[r2SCAN meta-GGA] PbCd2SeTe2 (space group Cm), (010) surface, 6.8 Å film: surface formation energy = 0.25 J/m2